Computed values

[PET-OMat-S (machine-learned potential)] Br5 Cl1 Cr1 Ti1, 2D form (remark: doubtful: the cell and its end members may not have kept one structure): E_mix (reference: TiCrCl6 and TiCrBr6 sheets of the same type) = 0.893 meV atom⁻¹